Simulation summary

crystal	case	functional	remark	change in defect formation energy on segregation from bulk Si (negative values favour segregation) [eV]
diffusion of the pair of substitutional Ge and a vacancy on Si sites along the Σ13 (510)[001] symmetric tilt grain boundary in diamond-cubic Si	charge state of the defect: 0	GGA-PBEsol	not checked against measurements	-1.33